Cd4N3 (I4/mmm) by SevenNet-l3i5 (machine-learned potential) -> lowest optical-branch frequency at the BZ center (negative for an imaginary mode) 55.28 1/cm